At the DFT-r2SCAN level, NaAg(NO2)2 (Cm) shows a magnetic moment per atom of 0.00 μ_B/atom.